{"formula": "(1 1 0) AgInS₈Sc₄ surface", "sg": "F-43m", "xc": "the study of adsorption in HSE06+D4 (starting from r2SCAN's structures)", "adsorption energy of CO by HSE06+D4 [eV]": -0.71}
{"formula": "(1 0 0) ClHg₂P₃ surface", "sg": "C2/c", "xc": "the study of adsorption in HSE06+D4 (starting from r2SCAN+rVV10's structures)", "adsorption energy of CO by HSE06+D4 [eV]": -0.15}